Computed values

With DFT-PBE, we obtain for a sheet of Sn$_2$PtS$_5$Se (remark: doubtful) a VBM depth below vacuum of 6.66 eV.